{"compound": "the aqueous cleavage of the Si-Sn bond of SiH2(OH)-SnH3 (a cluster model of SiGeSn) by water", "system": "3 further explicit waters, in pure water, direct path with no adduct", "method": "PBE0-D3(BJ)/SMD//B3LYP-D4", "remark": "this method missed its lab check", "Gibbs free energy of association of the separated reactants into the reactant complex at 25 °C [kJ/mol]": 10.6, "relative free energy of the first TS at 25 °C (Si–O formation, Si–Sn rupture and H transfer, separated reactants taken as zero) [kJ/mol]": 55.8, "G(intermediate) − G(separated reactants) at 25 °C (bond broken, new group on the center) [kJ/mol]": 17.4, "Gibbs free energy change from the isolated reactants to the second transition state (hydrogen transfer) at 25 °C [kJ/mol]": 30.7, "ΔG(separated reactants → product complex) at 25 °C [kJ/mol]": -56.6}
{"compound": "breaking of the Ga-As bond in a cluster model of GaAs, Ga(OH)2(H2O)-AsH2, on reaction with H2SO4 in the aqueous phase", "system": "3 extra explicit H2O, [preassociated etchant] = 1 M, via initial coordination of the entering group to the metal", "method": "r2SCAN-D4/SMD//B3LYP-D4", "remark": "this method missed its lab check; includes the metal's uptake of water; the metal may hold too few waters", "Gibbs free energy of association of the separated reactants into the reactant complex at 25 °C [kJ/mol]": -42.9, "free energy of TS1 (H transfer) relative to isolated reactants at 25 °C [kJ/mol]": 7.8, "Gibbs energy of the first intermediate relative to the separated reactants (with the bond whole and no new group other than water on the metal, 25 °C) [kJ/mol]": -12.4, "Gibbs free energy change ΔG on going from the separated reactants to the second TS (Ga–O bond formation) at 25 °C [kJ/mol]": -3.5, "Gibbs free energy of the second intermediate (bond intact, new non-water ligand on the metal) relative to the separated reactants at 25 °C [kJ/mol]": -34.7, "ΔG(TS3, Ga–As cleavage) vs. separated reactants at 25 °C [kJ/mol]": -26.2}
{"compound": "the aqueous cleavage of the Si-H bond of Si(OH)F2-H by OH⁻", "system": "3 further explicit waters, etchant at 1 mol/L, associative path", "method": "PBE0-D3(BJ)/SMD//B3LYP-D4", "remark": "this method missed its lab check", "Gibbs free energy of association of the separated reactants into the reactant complex at 25 °C [kJ/mol]": -35.4, "G(TS1) − ΣG(isolated reactants) at 25 °C (Si–O bond formation and 2 H transfers) [kJ/mol]": 17.1, "free energy of intermediate 1 (adduct) at 25 °C with respect to the separated reactants [kJ/mol]": -48.6, "ΔG(isolated reactants → transition state 2) for cleavage of the Si–H bond at 25 °C [kJ/mol]": 14.5, "relative Gibbs energy ΔG of INT2 (bond cleaved, incoming group bound to the central atom, 25 °C, separated reactants as zero) [kJ/mol]": -3.7, "free energy of the third transition state (2 hydrogen transfers) relative to the isolated reactants at 25 °C [kJ/mol]": 1.6}
{"compound": "the aqueous cleavage of the Si-N bond of SiF3-NHSiH3 (a cluster model of silicon nitride) by water (helped by H2PO4⁻)", "system": "3 further explicit waters, etchant at 1 mol/L, associative path", "method": "LC-ωPBE-D3(BJ)/SMD//B3LYP-D4", "remark": "this method missed its lab check", "Gibbs free energy of association of the separated reactants into the reactant complex at 25 °C [kJ/mol]": 18.3, "G(TS1) − ΣG(isolated reactants) at 25 °C (Si–O bond formation and 3 H transfers) [kJ/mol]": 18.5, "free energy of intermediate 1 (adduct) at 25 °C with respect to the separated reactants [kJ/mol]": -18.3, "Gibbs free energy change from the isolated reactants to the second transition state (hydrogen transfer) at 25 °C [kJ/mol]": 6.7, "second-intermediate free energy referenced to the free reactants (adduct, 25 °C) [kJ/mol]": -26.7, "free energy of the Si–O bond-forming transition state TS3 relative to the isolated reactants at 25 °C [kJ/mol]": -2.3}
{"compound": "Si–N bond scission by N(CH3)4⁺/OH⁻ in water for the Si(NH2)3-NH2 cluster model of silicon nitride", "system": "3 additional explicit water molecules, 1 M preassociated etchant, associative pathway", "method": "ωB97M-V/SMD//B3LYP-D4", "remark": "this method missed its lab check", "Gibbs free energy of association of the separated reactants into the reactant complex at 25 °C [kJ/mol]": 25.1, "free energy of the Si–O bond-forming transition state TS1 relative to the isolated reactants at 25 °C [kJ/mol]": 65.9, "free energy of intermediate 1 (adduct) at 25 °C with respect to the separated reactants [kJ/mol]": 44.8, "second-intermediate free energy referenced to the free reactants (adduct, 25 °C) [kJ/mol]": 13.7, "ΔG(TS3, Si–N cleavage) vs. separated reactants at 25 °C [kJ/mol]": 14.0, "ΔG(separated reactants → product complex) at 25 °C [kJ/mol]": -37.5}
{"compound": "aqueous In(OH)2(H2O)-PH2 + OH⁻ reaction (In–P cleavage, InP cluster model)", "system": "3 additional explicit water molecules, 1 M etchant, hydrolysis", "method": "ωB97M-V/C-PCM//B3LYP-D4", "remark": "this method missed its lab check; includes the metal's uptake of water; the metal may hold too few waters", "Gibbs free energy of association of the separated reactants into the reactant complex at 25 °C [kJ/mol]": -59.0, "Gibbs free energy of the first transition state (In-O bond formation and In-P bond cleavage) relative to the separated reactants at 25 °C [kJ/mol]": 68.1, "Gibbs energy of the intermediate relative to the separated reactants (with the bond broken and no new group other than water on the metal, 25 °C) [kJ/mol]": 44.8, "Gibbs free energy change from the isolated reactants to the second transition state (hydrogen transfer) at 25 °C [kJ/mol]": 49.3, "ΔG(separated reactants → product complex) at 25 °C [kJ/mol]": -19.4}
{"compound": "Si–O bond scission by the F⁻ ion in water for the SiH2(OH)–OSiH3 cluster model of hydrogen silsesquioxane (HSQ)", "system": "associative pathway, 3 additional explicit waters, etchant concentration 1 mol/L", "method": "LC-ωPBE-D3(BJ)/SMD//B3LYP-D4", "remark": "this method missed its lab check", "Gibbs free energy of association of the separated reactants into the reactant complex at 25 °C [kJ/mol]": 28.8, "free energy of the Si–F bond-forming transition state TS1 relative to the isolated reactants at 25 °C [kJ/mol]": 52.1, "free energy ΔG of the reaction intermediate referenced to infinitely separated reactants (adduct, 25 °C) [kJ/mol]": 28.2, "ΔG(separated reactants → product complex) at 25 °C [kJ/mol]": 46.0}
{"compound": "the aqueous cleavage of the Ge-H bond of GeH2(GeH3)-H (a cluster model of germanium) by F⁻", "system": "3 further explicit waters, etchant at 1 mol/L, direct path with no adduct", "method": "PBE0-D3(BJ)/SMD//B3LYP-D4", "remark": "this method missed its lab check", "Gibbs free energy of association of the separated reactants into the reactant complex at 25 °C [kJ/mol]": 32.4, "relative Gibbs free energy of the TS for Ge–F formation, Ge–H cleavage and H transfer at 25 °C (separated reactants = 0) [kJ/mol]": 166.9, "ΔG(separated reactants → product complex) at 25 °C [kJ/mol]": 64.3}
{"compound": "Si–Si bond-breaking reaction of F⁻ with SiH2(OH)-Si(SiH3)2GeH3, a cluster model for SiGe, in water", "system": "associative pathway, 3 additional explicit waters, etchant concentration 1 mol/L", "method": "r2SCAN-D4/SMD//B3LYP-D4", "remark": "this method missed its lab check", "Gibbs free energy of association of the separated reactants into the reactant complex at 25 °C [kJ/mol]": 13.5, "free energy of the Si–F bond-forming transition state TS1 relative to the isolated reactants at 25 °C [kJ/mol]": 33.5, "free energy of intermediate 1 (adduct) at 25 °C with respect to the separated reactants [kJ/mol]": 31.6, "relative Gibbs energy ΔG of INT2 (bond cleaved, incoming group bound to the central atom, 25 °C, separated reactants as zero) [kJ/mol]": 14.0, "G(TS3, H transfer) − G(isolated reactants) at 25 °C [kJ/mol]": 12.9, "ΔG(separated reactants → product complex) at 25 °C [kJ/mol]": -47.3}
{"compound": "aqueous cleavage of the Sn-O bond of Sn(CH3)(OH)2-OSn(OH)2CH3 (a cluster model of a tin-oxo resist) by HO2⁻ (keeping its O-O bond)", "system": "microsolvated by 3 extra waters, 1 mol/L etchant, metal binds the entering ligand first", "method": "ωB97M-V/SMD//B3LYP-D4", "remark": "this method missed its lab check; includes the metal's uptake of water; the metal may hold too few waters; forms with a further bridge, which can be much lower, were left out", "Gibbs free energy of association of the separated reactants into the reactant complex at 25 °C [kJ/mol]": -35.0, "free energy of the Sn–O bond-forming transition state TS1 relative to the isolated reactants at 25 °C [kJ/mol]": -24.8, "ΔG for forming the first intermediate, with the bond unbroken and a new non-water ligand on the metal, from the separate reactants at 25 °C [kJ/mol]": -34.7, "G(TS2, 2 H transfers) − G(separated reactants) at 25 °C [kJ/mol]": -16.1, "Gibbs free energy of the second intermediate (bond intact, new non-water ligand on the metal) relative to the separated reactants at 25 °C [kJ/mol]": -48.9, "ΔG(separated reactants → product complex) at 25 °C [kJ/mol]": -22.3}
{"compound": "the aqueous cleavage of the Si-H bond of Si(OSiH3)(SiH3)2-H (a cluster model of silicon's native oxide) by F⁻", "system": "3 further explicit waters, etchant at 1 mol/L, associative path", "method": "DLPNO-CCSD(T)/CBS//B3LYP-D4 plus ωB97M-V/SMD solvation", "remark": "this method missed its lab check", "Gibbs free energy of association of the separated reactants into the reactant complex at 25 °C [kJ/mol]": 25.3, "free energy ΔG of the reaction intermediate referenced to infinitely separated reactants (adduct, 25 °C) [kJ/mol]": 35.3, "free energy of the Si–H cleavage/H-transfer transition state TS2 at 25 °C relative to the reactants at infinite separation [kJ/mol]": 99.5, "ΔG(separated reactants → product complex) at 25 °C [kJ/mol]": -37.6}
{"compound": "the aqueous cleavage of the Si-N bond of Si(OH)2-NH in the ring Si(OH)2NH(SiH2NH)2 (a cluster model of silicon nitride) by water", "system": "3 further explicit waters, in pure water, direct path with no adduct", "method": "PBE0-D3(BJ)/SMD//B3LYP-D4", "remark": "this method missed its lab check", "Gibbs free energy of association of the separated reactants into the reactant complex at 25 °C [kJ/mol]": 6.9, "Gibbs free energy of the transition state (Si–O formation, Si–N cleavage, 3 H transfers) relative to the separated reactants at 25 °C [kJ/mol]": 93.2, "ΔG(separated reactants → product complex) at 25 °C [kJ/mol]": -26.7}
{"compound": "the aqueous cleavage of the P-F bond of [PH(O)2-F]⁻ by acid hydrolysis with H3O⁺", "system": "3 further explicit waters, etchant at 1 mol/L, associative path", "method": "LC-ωPBE-D3(BJ)/SMD//B3LYP-D4", "remark": "this method missed its lab check; probably too high, as the hydronium must stay beside the bond", "Gibbs free energy of association of the separated reactants into the reactant complex at 25 °C [kJ/mol]": 7.5, "first transition-state free energy with respect to infinitely separated reactants (phosphorus–oxygen bond formation and hydrogen transfer, 25 °C) [kJ/mol]": 88.2, "free energy of intermediate 1 (adduct) at 25 °C with respect to the separated reactants [kJ/mol]": 87.8, "second-intermediate free energy referenced to the free reactants (adduct, 25 °C) [kJ/mol]": 51.8, "relative Gibbs energy of transition state 3 (P-F cleavage and 2 H transfers, separated reactants = 0, 25 °C) [kJ/mol]": 71.4, "ΔG(separated reactants → product complex) at 25 °C [kJ/mol]": -5.6}
{"compound": "aqueous cleavage of the Y-O bond of Y(OH)2(H2O)-OSi(OH)3 (a cluster model of a silicate of Y) by water", "system": "hydrolytic cleavage in neat water with 3 additional explicit waters", "method": "r2SCAN-D4/SMD//B3LYP-D4", "remark": "this method missed its lab check; includes the metal's uptake of water; the metal may hold too few waters; forms with a further bridge, which can be much lower, were left out", "Gibbs free energy of association of the separated reactants into the reactant complex at 25 °C [kJ/mol]": -47.0, "Gibbs free energy of activation for Y–O bond cleavage at 25 °C relative to the separated reactants [kJ/mol]": -7.1, "ΔG(separated reactants → product complex) at 25 °C [kJ/mol]": -32.5}
{"compound": "the aqueous cleavage of the Si-Si bond of Si(OH)-Si across the dimer of a nine-atom cage cut from Si(100) and capped with H (a cluster model of silicon) by water", "system": "3 further explicit waters, in pure water, direct path with no adduct", "method": "ωB97M-V/C-PCM//B3LYP-D4", "remark": "this method missed its lab check", "Gibbs free energy of association of the separated reactants into the reactant complex at 25 °C [kJ/mol]": 13.3, "G_rel of TS1 (Si-O formation, Si-Si scission, H transfer, T = 25 °C, isolated reactants as zero) [kJ/mol]": 83.4, "G(intermediate) − G(separated reactants) at 25 °C (bond broken, new group on the center) [kJ/mol]": 69.2, "G(TS2, 2 H transfers) − G(separated reactants) at 25 °C [kJ/mol]": 75.3, "ΔG(separated reactants → product complex) at 25 °C [kJ/mol]": -75.2}
{"compound": "the aqueous cleavage of the Si-Si bond of Si(SiH3)2F-SiH3 (a cluster model of silicon) by water", "system": "3 further explicit waters, in pure water, associative path", "method": "DLPNO-CCSD(T)/CBS//B3LYP-D4 plus ωB97M-V/SMD solvation", "remark": "this method missed its lab check", "Gibbs free energy of association of the separated reactants into the reactant complex at 25 °C [kJ/mol]": 22.2, "free energy ΔG of the reaction intermediate referenced to infinitely separated reactants (adduct, 25 °C) [kJ/mol]": 94.7, "relative Gibbs energy of TS2 at 25 °C (Si-Si bond cleavage and 2 H transfers, separated reactants = 0) [kJ/mol]": 116.9, "ΔG(separated reactants → product complex) at 25 °C [kJ/mol]": -66.4}